Relaxed structures from a DFT study of a Ge dangling bond (backed by two Si and one Ge) near the interface of SiO2 on relaxed Si0.5Ge0.5(001)

They can include metastable forms and reference structures, such as a clean host or a free molecule. Learned potentials proposed many of the starting structures, and made any amorphous part.

A reaction's end (Ge47H5O72Si89, charge -1), relaxed in r2SCAN:
213
Lattice="11.1006 0 0 0 11.1006 0 0.0499 0.6202 30.3851" pbc="T T T"
Si 9.513 0.157 0
H 2.717 8.29 0.015
O 10.518 5.403 0.131
O 0.02 0.423 0.166
O 5.362 9.197 0.412
O 3.424 10.877 0.46
Ge 6.419 1.253 0.595
Ge 1.643 7.392 0.63
Si 4.676 4.826 0.726
Si 1.024 1.542 0.824
Si 6.623 6.304 0.768
Si 9.514 4.422 0.94
Si 5.85 8.307 1.707
Ge 10.975 8.735 1.778
Si 2.655 0.268 1.867
Si 8.197 0.258 1.911
Si 2.832 5.755 1.896
Ge 5.504 2.993 2.009
Ge 10.955 3.018 2.158
Si 8.213 5.664 2.353
Ge 4.238 7.178 3.243
Si 7.054 9.746 3.216
Ge 4.079 1.547 3.329
Si 1.462 4.367 3.33
Ge 9.81 7.181 3.329
Si 1.434 9.81 3.258
Ge 9.569 1.535 3.452
Si 6.935 4.176 3.563
Ge 5.571 11.155 4.606
Si 2.763 2.96 4.739
Ge 0.026 5.689 4.732
Si 2.835 8.536 4.678
Si 8.399 8.499 4.727
Ge 0.024 11.187 4.681
Ge 5.514 5.681 4.754
Si 8.321 2.904 4.924
Ge 6.928 1.443 6.149
Ge 1.395 1.537 6.101
Si 4.11 4.321 6.142
Ge 1.465 7.11 6.085
Ge 6.999 7.091 6.097
Si 4.171 9.864 6.086
Si 9.716 9.868 6.126
Si 9.735 4.323 6.166
Ge 0.027 2.947 7.534
Ge 5.544 2.938 7.502
Si 2.763 5.683 7.513
Si 8.344 5.682 7.509
Ge 0.039 8.509 7.501
Ge 5.581 8.517 7.486
Si 2.793 11.224 7.47
Si 8.341 11.192 7.524
Ge 4.129 1.532 8.897
Ge 9.702 1.523 8.899
Si 1.426 4.318 8.909
Si 6.986 4.301 8.884
Ge 4.154 7.093 8.87
Ge 9.703 7.093 8.895
Si 1.451 9.869 8.894
Si 6.98 9.856 8.905
Si 8.356 2.946 10.272
Si 2.793 2.965 10.281
Ge 5.56 5.672 10.26
Ge 11.101 5.659 10.287
Si 2.805 8.495 10.279
Si 8.327 8.503 10.275
Ge 0.036 11.224 10.296
Ge 5.578 11.236 10.287
Si 9.688 9.856 11.642
Ge 1.45 1.573 11.694
Ge 7.004 1.566 11.689
Si 4.15 4.323 11.661
Si 9.698 4.292 11.678
Ge 1.436 7.059 11.665
Ge 6.964 7.093 11.665
Si 4.172 9.86 11.657
Si 8.323 5.664 13.021
Ge 11.072 8.467 12.996
Si 2.846 11.242 13.028
Ge 0.031 2.987 13.108
Ge 5.602 3.037 13.057
Si 2.777 5.631 13.079
Ge 5.544 8.495 13.082
Si 8.372 11.226 13.054
Si 1.395 9.867 14.275
Ge 4.258 1.563 14.416
Ge 9.705 6.995 14.42
Si 7.029 9.837 14.419
Ge 9.71 1.56 14.472
Si 6.949 4.445 14.494
Ge 4.082 7.073 14.467
Si 1.448 4.306 14.56
Si 2.631 8.503 15.73
Si 8.324 3.033 15.786
Si 8.386 8.461 15.784
Ge 0.088 11.204 15.782
Ge 5.719 11.238 15.818
Si 2.817 2.845 15.879
Ge 0.057 5.735 15.968
Ge 5.543 5.836 15.954
Ge 3.757 10.236 16.867
Si 2.019 0.829 16.985
Si 10.198 9.399 16.968
Si 7.151 1.567 17.149
Si 0.843 7.746 17.106
Si 4.241 4.232 17.186
Ge 9.816 4.147 17.317
Si 6.957 7.329 17.297
H 10.799 3.07 17.797
O 8.412 0.942 18.035
O 3.331 5.085 18.307
O 7.657 6.218 18.251
H 3.942 9.844 18.327
Si 5.494 2.623 18.392
O 6.383 8.46 18.363
O 9.799 9.84 18.514
O 1.852 0.73 18.653
O 4.376 1.499 18.839
O 1.073 7.637 18.76
Si 8.813 5.444 19.065
Si 8.925 11.026 19.181
O 0.912 5.131 19.416
Si 2.416 4.581 19.545
Si 2.93 1.53 19.564
O 2.315 3.002 19.583
O 9.87 6.557 19.618
O 6.077 3.221 19.781
Si 0.373 6.61 19.799
Si 6.556 9.15 19.822
O 7.574 10.399 19.823
O 9.846 0.703 20.284
O 8.105 4.766 20.366
O 5.112 9.686 20.364
Si 6.636 4.279 20.845
O 5.585 5.504 20.944
O 7.104 8.086 20.933
O 3.01 5.038 20.965
O 3.146 1.047 21.076
O 3.868 7.496 21.058
O 0.777 6.915 21.326
Si 4.167 5.984 21.538
Si 4.3 8.964 21.576
Si 10.379 11.38 21.764
O 9.972 9.816 21.871
O 2.983 9.761 22.041
O 0.872 11.469 22.065
O 6.747 3.51 22.247
Si 2.47 11.29 22.259
Si 6.852 8.095 22.541
O 5.384 8.765 22.791
O 9.599 1.163 22.866
Si 0.455 6.692 22.891
O 4.107 5.898 23.148
O 6.938 6.582 23.08
O 10.281 7.603 23.231
Si 9.581 9.03 23.221
O 11.02 5.226 23.318
O 7.974 8.95 23.322
O 3.002 0.656 23.71
O 1.791 7.03 23.747
Si 6.401 3.116 23.769
O 5.022 2.3 23.899
Si 9.12 1.849 24.252
O 7.536 2.097 24.265
O 9.872 3.246 24.416
Si 3.135 6.36 24.366
O 10.174 9.8 24.47
O 6.362 4.499 24.621
Si 10.1 4.816 24.597
Si 7.131 5.927 24.553
O 8.707 5.633 24.721
Si 3.967 1.428 24.763
O 2.78 5.053 25.227
O 3.917 7.429 25.288
O 9.426 0.93 25.536
O 3.056 2.475 25.58
O 6.522 6.997 25.618
Si 10.226 10.661 25.803
O 4.695 11.547 25.84
O 10.907 5.091 25.959
O 0.685 10.974 26.063
Si 3.173 3.914 26.292
Si 5.161 7.587 26.325
O 5.234 9.146 26.766
O 4.63 4.158 26.939
O 9.598 9.833 27.033
Si 4.487 10.551 27.128
O 2.895 10.331 27.287
O 2.182 3.95 27.538
Si 1.46 11.017 27.483
Si 10.66 5.089 27.554
O 4.923 6.682 27.642
O 1.503 1.453 27.935
O 9.143 5.57 27.867
Si 5.172 5.141 28.106
O 10.883 3.584 28.166
O 6.733 4.745 28.209
O 0.599 6.157 28.193
Si 1.272 2.968 28.419
Si 10.174 9.63 28.544
O 0.621 10.135 28.538
O 4.983 11.157 28.561
Si 7.984 5.406 28.982
O 10.17 8.098 28.986
H 9.115 1.899 29.536
O 4.452 4.963 29.54
Si 0.214 7.047 29.511
O 9.273 10.524 29.522
H 7.048 2.458 29.701
O 7.433 6.795 29.653
O 1.706 3.044 29.967
O 8.545 4.434 30.167
Si 4.963 11.265 30.213

A reaction's end (Ge47H5O72Si89, charge -1), relaxed in r2SCAN:
213
Lattice="11.1006 0 0 0 11.1006 0 0.0499 0.6202 30.3851" pbc="T T T"
H 2.726 8.341 -0.001
Ge 6.821 1.303 0.196
O 10.455 5.566 0.156
O 10.949 0.352 0.342
O 5.376 9.186 0.406
Ge 1.698 7.337 0.513
O 3.547 10.963 0.457
Si 4.721 4.747 0.737
Si 0.96 1.462 0.804
Si 6.616 6.304 0.752
Si 9.892 10.292 0.841
Si 9.534 4.458 0.912
Si 5.862 8.321 1.706
Si 2.728 0.332 1.82
Ge 5.693 2.847 1.858
Si 2.867 5.734 1.889
Ge 0.096 8.579 1.944
Si 8.146 0.22 1.972
Ge 10.973 3.03 2.114
Si 8.191 5.638 2.334
Ge 4.243 7.191 3.231
Ge 4.144 1.615 3.278
Si 1.457 4.38 3.311
Si 6.996 9.771 3.284
Si 1.535 9.909 3.303
Ge 9.563 1.549 3.428
Ge 9.725 7.174 3.357
Si 6.908 4.142 3.527
Ge 5.529 11.184 4.627
Ge 0.025 0.134 4.684
Si 2.788 2.989 4.708
Ge 0.031 5.715 4.719
Ge 5.514 5.674 4.729
Si 2.86 8.537 4.696
Si 8.359 8.531 4.759
Si 8.321 2.919 4.907
Ge 6.931 1.457 6.144
Ge 1.426 1.564 6.089
Si 4.113 4.337 6.138
Ge 1.464 7.127 6.09
Ge 6.994 7.075 6.102
Si 4.166 9.887 6.111
Si 9.726 9.885 6.124
Si 9.729 4.341 6.15
Ge 0.036 2.969 7.515
Ge 5.549 2.95 7.499
Si 2.766 5.695 7.514
Si 8.344 5.681 7.516
Ge 0.04 8.524 7.506
Ge 5.584 8.522 7.485
Si 2.788 11.241 7.486
Si 8.346 11.208 7.521
Ge 4.135 1.548 8.9
Ge 9.707 1.543 8.889
Si 1.426 4.331 8.909
Si 6.986 4.306 8.892
Ge 4.154 7.107 8.873
Ge 9.701 7.103 8.894
Si 1.446 9.885 8.903
Si 6.985 9.866 8.902
Si 2.794 2.977 10.283
Si 8.358 2.952 10.277
Ge 5.559 5.681 10.262
Ge 11.098 5.667 10.289
Si 2.805 8.508 10.283
Si 8.325 8.511 10.277
Ge 0.03 11.242 10.298
Ge 5.581 11.244 10.287
Si 9.686 9.867 11.642
Ge 1.451 1.585 11.697
Ge 7.006 1.571 11.694
Si 4.151 4.333 11.666
Si 9.696 4.299 11.686
Ge 1.437 7.067 11.663
Ge 6.963 7.097 11.669
Si 4.174 9.872 11.661
Si 8.313 5.663 13.034
Ge 11.073 8.474 12.992
Si 2.846 11.255 13.033
Ge 0.033 2.995 13.116
Ge 5.601 3.04 13.061
Si 2.773 5.638 13.081
Ge 5.542 8.5 13.083
Si 8.369 11.231 13.061
Si 1.392 9.876 14.273
Ge 4.257 1.574 14.429
Ge 9.709 6.997 14.413
Si 7.026 9.836 14.421
Ge 9.706 1.567 14.476
Si 6.938 4.439 14.516
Ge 4.075 7.082 14.467
Si 1.454 4.311 14.57
Si 2.625 8.512 15.73
Si 8.321 3.025 15.809
Si 8.386 8.454 15.776
Ge 0.082 11.208 15.779
Ge 5.713 11.233 15.82
Si 2.824 2.858 15.905
Ge 0.053 5.735 15.968
Ge 5.512 5.832 15.966
Ge 3.747 10.244 16.872
Si 2.008 0.838 16.985
Si 10.192 9.399 16.96
Si 0.835 7.749 17.096
Si 7.134 1.553 17.162
Ge 9.816 4.153 17.332
Si 4.219 4.257 17.253
Si 6.953 7.31 17.272
H 10.807 3.084 17.816
O 8.362 0.914 18.084
O 7.629 6.19 18.235
O 6.381 8.454 18.32
H 3.935 9.861 18.334
Si 5.496 2.63 18.416
O 3.271 5.065 18.378
O 9.799 9.832 18.51
O 1.827 0.734 18.649
O 1.059 7.65 18.748
O 4.325 1.551 18.831
Si 8.799 5.455 19.069
Si 8.912 10.991 19.207
O 0.868 5.186 19.541
Si 2.888 1.542 19.572
O 2.218 2.995 19.64
Si 2.352 4.576 19.624
O 9.829 6.606 19.596
O 6.178 3.103 19.812
Si 0.327 6.687 19.824
Si 6.553 9.081 19.805
O 7.592 10.313 19.865
O 9.848 0.665 20.3
O 5.109 9.607 20.349
O 8.108 4.774 20.377
Si 6.67 4.206 20.868
O 5.542 5.365 20.911
O 7.065 7.949 20.867
O 3.164 1.016 21.059
O 2.958 4.996 21.053
O 3.883 7.409 21.104
O 0.658 7.148 21.331
Si 4.176 5.891 21.581
Si 4.317 8.892 21.578
Si 10.411 11.398 21.784
O 3.023 9.719 22.045
O 9.897 9.888 22.012
O 0.914 11.389 22.035
Si 2.512 11.249 22.247
O 6.82 3.467 22.283
Si 6.835 7.928 22.476
O 5.421 8.69 22.771
O 9.767 1.293 22.868
Si 0.528 6.901 22.921
O 6.831 6.419 23.032
O 4.188 5.777 23.193
O 10.984 5.464 23.271
O 8.008 8.653 23.266
Si 9.532 9.106 23.366
O 1.959 7.048 23.636
O 10.625 7.964 23.579
O 3.048 0.643 23.687
Si 6.51 3.038 23.806
O 5.11 2.256 23.926
Si 9.239 1.973 24.232
O 9.722 3.488 24.211
O 7.627 1.968 24.265
Si 3.198 6.319 24.363
Si 10.077 5.003 24.532
Si 7.133 5.909 24.55
O 9.554 10.039 24.646
O 6.545 4.402 24.697
O 8.736 5.885 24.703
Si 4.005 1.411 24.754
O 2.735 5.061 25.242
O 3.934 7.405 25.293
O 3.084 2.485 25.52
O 9.791 1.274 25.58
O 6.498 6.969 25.6
O 10.896 5.12 25.908
Si 10.134 10.827 25.894
O 4.682 11.527 25.852
O 0.637 10.632 26.014
Si 3.15 3.9 26.28
Si 5.167 7.578 26.333
O 5.247 9.136 26.761
H 7.222 1.696 26.858
O 4.594 4.18 26.938
Si 4.494 10.533 27.145
O 9.458 10.238 27.239
O 2.895 10.286 27.287
Si 1.429 10.907 27.411
O 2.136 3.866 27.507
Si 10.613 5.05 27.496
H 7.213 1.894 27.575
O 1.352 1.39 27.667
O 4.93 6.689 27.66
O 9.111 5.575 27.808
O 10.791 3.521 28.041
Si 5.151 5.142 28.114
O 6.709 4.739 28.229
O 0.582 6.04 28.212
Si 1.159 2.859 28.284
Si 10.152 9.695 28.602
O 0.612 10.172 28.596
O 4.993 11.131 28.563
O 10.219 8.096 28.743
Si 7.978 5.41 28.956
Si 0.181 7.053 29.42
O 4.415 4.967 29.54
O 7.442 6.801 29.641
O 1.557 2.827 29.837
O 9.321 10.302 29.833
O 8.612 4.459 30.117
Si 5.113 11.318 30.224

A reaction's end (Ge47H5O72Si89, charge -1), relaxed in HSE06:
213
Lattice="11.1006 0 0 0 11.1006 0 0.0499 0.6202 30.3851" pbc="T T T"
Si 9.509 0.13 0.028
H 2.71 8.278 0.023
O 10.489 5.426 0.149
O 0.011 0.406 0.193
O 5.365 9.188 0.427
O 3.436 10.869 0.479
Ge 6.425 1.244 0.606
Ge 1.628 7.391 0.643
Si 4.669 4.834 0.747
Si 1.019 1.53 0.821
Si 6.62 6.299 0.795
Si 9.505 4.429 0.958
Si 5.849 8.304 1.723
Ge 10.963 8.745 1.787
Si 8.193 0.249 1.933
Si 2.655 0.268 1.872
Si 2.825 5.76 1.912
Ge 5.506 2.991 2.012
Ge 10.962 3.021 2.159
Si 8.208 5.664 2.377
Si 7.052 9.739 3.232
Ge 4.078 1.549 3.334
Si 1.465 4.366 3.341
Ge 4.234 7.182 3.252
Ge 9.81 7.184 3.342
Si 1.435 9.811 3.264
Ge 9.571 1.538 3.457
Si 6.931 4.17 3.573
Ge 5.571 11.155 4.61
Si 2.764 2.963 4.747
Ge 0.026 5.688 4.739
Si 2.836 8.542 4.685
Si 8.399 8.499 4.74
Ge 0.025 11.189 4.684
Ge 5.512 5.682 4.756
Si 8.323 2.905 4.931
Ge 1.395 1.539 6.106
Si 4.108 4.325 6.146
Ge 1.466 7.113 6.089
Ge 6.998 7.09 6.103
Si 4.17 9.87 6.092
Si 9.716 9.873 6.13
Ge 6.928 1.443 6.153
Si 9.733 4.327 6.171
Ge 5.545 2.942 7.502
Ge 0.028 2.952 7.536
Si 2.764 5.686 7.516
Si 8.345 5.683 7.513
Ge 0.04 8.514 7.502
Ge 5.581 8.52 7.488
Si 2.795 11.228 7.475
Si 8.344 11.194 7.528
Ge 4.13 1.538 8.898
Ge 9.703 1.527 8.9
Si 1.429 4.322 8.91
Si 6.988 4.304 8.885
Ge 4.154 7.098 8.872
Ge 9.703 7.098 8.895
Si 1.454 9.873 8.895
Si 6.982 9.859 8.905
Si 2.794 2.971 10.282
Si 8.357 2.951 10.27
Ge 5.562 5.676 10.258
Ge 11.103 5.663 10.285
Si 2.806 8.501 10.279
Si 8.327 8.507 10.274
Ge 0.039 11.229 10.295
Ge 5.58 11.24 10.284
Si 9.69 9.861 11.637
Ge 1.453 1.577 11.694
Ge 7.006 1.57 11.686
Si 4.151 4.329 11.658
Si 9.698 4.297 11.675
Ge 1.439 7.064 11.663
Ge 6.964 7.096 11.665
Si 4.174 9.865 11.653
Si 8.325 5.665 13.017
Ge 11.073 8.471 12.991
Si 2.85 11.244 13.024
Si 8.375 11.229 13.047
Ge 0.031 2.994 13.102
Ge 5.603 3.041 13.05
Si 2.78 5.634 13.075
Ge 5.542 8.5 13.08
Si 1.399 9.871 14.268
Ge 4.26 1.567 14.41
Ge 9.705 7 14.414
Si 7.033 9.842 14.409
Ge 9.709 1.564 14.463
Si 6.952 4.446 14.489
Ge 4.079 7.08 14.466
Si 1.45 4.314 14.552
Si 2.623 8.509 15.728
Si 8.325 3.033 15.78
Si 8.386 8.466 15.773
Ge 0.094 11.21 15.765
Ge 5.723 11.243 15.806
Si 2.818 2.851 15.864
Ge 5.546 5.836 15.946
Ge 0.054 5.738 15.957
Ge 3.757 10.246 16.854
Si 2.023 0.841 16.967
Si 10.2 9.408 16.951
Si 7.149 1.572 17.145
Si 0.834 7.749 17.1
Si 4.239 4.232 17.175
Ge 9.826 4.14 17.305
Si 6.966 7.325 17.286
H 10.809 3.06 17.781
O 8.395 0.953 18.049
O 7.679 6.212 18.222
O 3.33 5.08 18.294
H 3.944 9.855 18.316
Si 5.484 2.624 18.378
O 6.391 8.444 18.357
O 9.8 9.861 18.491
O 1.849 0.748 18.632
O 4.367 1.499 18.813
O 1.05 7.632 18.752
Si 8.815 5.429 19.052
Si 8.923 11.028 19.178
O 0.918 5.131 19.407
Si 2.929 1.534 19.549
Si 2.421 4.585 19.537
O 2.324 3.009 19.584
O 9.867 6.532 19.625
O 6.056 3.218 19.77
Si 0.368 6.601 19.796
Si 6.561 9.137 19.813
O 7.583 10.38 19.814
O 9.844 0.697 20.285
O 8.091 4.745 20.338
O 5.118 9.675 20.345
Si 6.63 4.26 20.837
O 7.101 8.078 20.927
O 3.014 5.051 20.951
O 5.585 5.484 20.963
O 3.151 1.045 21.056
O 3.887 7.495 21.069
O 0.769 6.906 21.323
Si 4.17 5.981 21.545
Si 4.312 8.968 21.568
Si 10.395 11.388 21.762
O 9.988 9.83 21.885
O 3.001 9.771 22.031
O 0.887 11.473 22.049
O 6.758 3.48 22.229
Si 2.484 11.297 22.246
Si 6.853 8.1 22.533
O 5.396 8.786 22.781
O 9.633 1.179 22.866
Si 0.457 6.7 22.891
O 6.926 6.593 23.084
O 4.092 5.89 23.15
O 10.296 7.621 23.235
Si 9.583 9.038 23.223
O 11.018 5.242 23.329
O 7.979 8.95 23.302
O 3.015 0.667 23.695
O 1.794 7.034 23.744
Si 6.423 3.098 23.756
O 5.055 2.27 23.897
Si 9.148 1.86 24.25
O 7.564 2.092 24.256
O 9.88 3.264 24.408
Si 3.13 6.36 24.37
Si 7.125 5.924 24.547
O 10.136 9.8 24.489
O 6.375 4.487 24.596
Si 10.095 4.832 24.602
O 8.7 5.643 24.712
Si 3.982 1.424 24.757
O 2.774 5.06 25.237
O 3.916 7.425 25.29
O 9.464 0.954 25.539
O 3.087 2.49 25.562
O 6.51 6.981 25.618
Si 10.223 10.666 25.812
O 4.682 11.539 25.848
O 10.882 5.104 25.972
O 0.691 10.931 26.059
Si 3.174 3.917 26.293
Si 5.158 7.584 26.326
O 5.233 9.143 26.761
O 4.617 4.177 26.96
O 9.582 9.864 27.049
Si 4.485 10.542 27.135
O 2.896 10.32 27.302
O 2.169 3.926 27.525
Si 1.456 10.997 27.48
Si 10.642 5.077 27.566
O 4.927 6.691 27.649
O 1.483 1.437 27.911
O 9.128 5.554 27.891
Si 5.163 5.155 28.126
O 10.87 3.566 28.151
O 6.718 4.744 28.243
O 0.585 6.13 28.217
Si 1.256 2.947 28.402
Si 10.169 9.629 28.548
O 0.615 10.129 28.541
O 4.982 11.139 28.571
Si 7.974 5.4 29.009
O 10.173 8.092 28.962
Si 0.2 7.042 29.517
O 9.274 10.5 29.547
H 9.102 1.871 29.565
O 4.44 4.993 29.558
H 7.065 2.44 29.71
O 7.427 6.786 29.683
O 1.687 3.015 29.948
O 8.537 4.431 30.192
Si 4.966 11.252 30.224

A reaction's end (Ge47H5O72Si89, charge -1), relaxed in HSE06:
213
Lattice="11.1006 0 0 0 11.1006 0 0.0499 0.6202 30.3851" pbc="T T T"
H 2.725 8.327 0.007
Ge 6.827 1.296 0.188
O 10.437 5.581 0.18
O 10.944 0.342 0.369
O 5.371 9.179 0.422
Ge 1.696 7.328 0.532
O 3.552 10.954 0.474
Si 0.956 1.456 0.801
Si 4.725 4.753 0.762
Si 6.617 6.303 0.783
Si 9.528 4.463 0.933
Si 9.892 10.281 0.858
Si 5.86 8.321 1.722
Si 2.727 0.334 1.824
Ge 5.699 2.84 1.86
Si 2.869 5.733 1.909
Si 8.143 0.216 1.979
Ge 0.099 8.574 1.961
Ge 10.98 3.031 2.118
Si 8.19 5.637 2.36
Ge 4.242 7.195 3.243
Ge 4.143 1.619 3.283
Si 1.461 4.378 3.323
Si 6.997 9.769 3.293
Si 1.538 9.914 3.311
Ge 9.563 1.549 3.429
Ge 9.726 7.175 3.374
Si 6.905 4.135 3.537
Ge 5.528 11.184 4.628
Ge 0.025 0.136 4.687
Si 2.79 2.99 4.717
Ge 0.032 5.713 4.728
Ge 5.514 5.673 4.733
Si 2.861 8.544 4.704
Si 8.359 8.533 4.77
Si 8.323 2.918 4.912
Ge 6.931 1.454 6.146
Ge 1.427 1.564 6.093
Si 4.112 4.34 6.144
Ge 1.466 7.129 6.094
Ge 6.994 7.073 6.106
Si 4.166 9.891 6.117
Si 9.726 9.889 6.129
Si 9.728 4.341 6.155
Ge 0.037 2.97 7.516
Ge 5.551 2.953 7.499
Si 2.768 5.697 7.517
Si 8.345 5.682 7.519
Ge 0.04 8.527 7.508
Ge 5.585 8.524 7.486
Si 2.789 11.242 7.489
Si 8.347 11.209 7.524
Ge 9.708 1.546 8.89
Ge 4.135 1.551 8.901
Si 1.428 4.332 8.91
Si 6.988 4.308 8.892
Ge 4.154 7.111 8.874
Ge 9.701 7.106 8.895
Si 1.449 9.887 8.905
Si 6.987 9.866 8.902
Si 2.794 2.981 10.283
Si 8.359 2.956 10.274
Ge 5.561 5.684 10.26
Ge 11.099 5.67 10.286
Si 2.806 8.512 10.282
Si 8.325 8.513 10.277
Ge 0.033 11.245 10.297
Ge 5.582 11.246 10.284
Si 9.686 9.87 11.637
Ge 1.452 1.587 11.697
Ge 7.007 1.573 11.688
Si 4.151 4.337 11.663
Si 9.696 4.303 11.682
Ge 1.439 7.07 11.661
Ge 6.963 7.099 11.669
Si 4.174 9.875 11.657
Si 8.316 5.664 13.029
Ge 11.073 8.478 12.987
Si 2.85 11.256 13.03
Ge 0.032 3.001 13.11
Ge 5.602 3.044 13.053
Si 2.775 5.641 13.077
Ge 5.539 8.504 13.08
Si 8.371 11.233 13.052
Si 1.395 9.878 14.267
Ge 4.259 1.577 14.422
Ge 9.708 7.002 14.407
Si 7.03 9.841 14.411
Ge 9.704 1.57 14.467
Si 6.942 4.439 14.508
Ge 4.071 7.087 14.466
Si 1.455 4.318 14.561
Si 2.617 8.517 15.728
Si 8.322 3.026 15.802
Si 8.386 8.462 15.765
Ge 0.088 11.214 15.763
Ge 5.717 11.239 15.809
Si 2.825 2.864 15.887
Ge 0.051 5.74 15.958
Ge 5.518 5.833 15.954
Si 10.192 9.411 16.946
Ge 3.747 10.253 16.858
Si 2.014 0.848 16.967
Si 0.825 7.754 17.092
Si 7.133 1.56 17.158
Si 4.219 4.255 17.235
Ge 9.826 4.149 17.318
Si 6.96 7.309 17.26
H 10.816 3.077 17.799
O 8.347 0.929 18.097
O 7.655 6.193 18.207
O 6.384 8.443 18.312
H 3.936 9.869 18.321
Si 5.485 2.631 18.4
O 3.277 5.063 18.358
O 9.797 9.855 18.488
O 1.825 0.752 18.628
O 1.036 7.649 18.743
O 4.319 1.549 18.802
Si 8.801 5.443 19.056
Si 8.908 10.997 19.204
O 0.878 5.184 19.519
Si 2.889 1.548 19.554
O 2.233 3.003 19.631
Si 2.362 4.582 19.606
O 9.829 6.579 19.609
O 6.141 3.109 19.803
Si 0.326 6.674 19.821
Si 6.552 9.076 19.793
O 7.596 10.301 19.852
O 9.84 0.659 20.307
O 8.091 4.753 20.345
O 5.107 9.606 20.325
Si 6.659 4.198 20.857
O 5.544 5.364 20.929
O 7.054 7.951 20.861
O 3.168 1.024 21.039
O 2.965 5.013 21.028
O 3.894 7.419 21.109
O 0.66 7.119 21.331
Si 4.175 5.9 21.58
Si 4.321 8.907 21.566
Si 10.422 11.408 21.786
O 3.029 9.737 22.028
O 9.933 9.896 22.029
O 0.924 11.417 22.022
Si 2.519 11.266 22.233
O 6.826 3.452 22.264
Si 6.83 7.95 22.468
O 5.424 8.725 22.757
O 9.775 1.294 22.873
Si 0.52 6.884 22.921
O 6.819 6.449 23.037
O 4.163 5.781 23.188
O 8.006 8.684 23.237
O 10.983 5.449 23.28
Si 9.535 9.103 23.364
O 10.6 7.937 23.561
O 3.054 0.655 23.674
O 1.94 7.046 23.651
Si 6.515 3.035 23.79
O 5.137 2.222 23.913
Si 9.258 1.968 24.243
O 7.65 1.999 24.269
O 9.785 3.464 24.255
Si 3.187 6.321 24.367
Si 10.08 4.997 24.544
Si 7.118 5.907 24.54
Si 4.019 1.407 24.747
O 6.512 4.407 24.664
O 8.717 5.845 24.685
O 9.553 9.997 24.667
O 2.741 5.065 25.254
O 3.935 7.402 25.291
O 3.12 2.499 25.506
O 9.783 1.239 25.582
O 6.495 6.961 25.601
O 10.877 5.165 25.925
Si 10.127 10.798 25.904
O 4.671 11.52 25.854
O 0.629 10.604 26.02
Si 3.158 3.902 26.286
Si 5.166 7.577 26.331
O 5.241 9.133 26.755
H 7.267 1.658 26.9
O 4.585 4.19 26.969
Si 4.488 10.527 27.147
O 9.456 10.225 27.255
O 2.89 10.282 27.288
Si 1.423 10.896 27.409
O 2.127 3.847 27.495
Si 10.601 5.052 27.509
O 1.339 1.38 27.644
H 7.253 1.859 27.618
O 4.933 6.696 27.661
O 9.102 5.57 27.838
O 10.782 3.512 28.017
Si 5.146 5.156 28.136
O 0.574 6.019 28.245
Si 1.145 2.845 28.266
O 6.7 4.745 28.259
Si 10.157 9.688 28.614
O 0.613 10.174 28.603
O 4.984 11.113 28.569
O 10.233 8.092 28.747
Si 7.971 5.41 28.985
Si 0.176 7.045 29.44
O 4.413 5.002 29.563
O 7.436 6.796 29.674
O 1.532 2.804 29.82
O 9.331 10.288 29.849
O 8.607 4.459 30.143
Si 5.11 11.305 30.231
